Computed values

Within r2SCAN+U, rhombohedral Nb₂TiO₅ (R3̄) is found to have a crystallographic density Dx of 5.21 g cm⁻³ and a decomposition energy ΔEd (compound minus competing phases) of 83 meV per atom.